{"compound": "Al3As2Sb", "space_group": "Pm", "system": "neutral As vacancy (site 4 of 4), 48-atom cell, from the pure elements", "method": "DFT-LDA", "remark": "doubtful: it includes the strain energy of another functional's geometry", "E_form [eV]": 4.16}
{"compound": "ScInGe2O7", "space_group": "C2", "system": "neutral O vacancy (site 1 of 4), 33-atom cell, from the pure elements", "method": "N12", "remark": "doubtful: it includes the strain energy of another functional's geometry", "E_form [eV]": 3.74}
{"compound": "Ti₃NbRu₄", "space_group": "No. 123", "system": "neutral B in an interstitial position (Bᵢ), 32-atom supercell, referenced to the pure elements", "method": "r2SCAN+SOC", "remark": "doubtful", "E_form [eV]": 0.62}
{"compound": "ScAgGa", "space_group": "No. 157", "system": "neutral Ga vacancy (V_Ga), 27-atom supercell, referenced to the pure elements", "method": "HSE06 hybrid DFT", "remark": "doubtful: it includes the strain energy of another functional's geometry", "E_form [eV]": 2.22}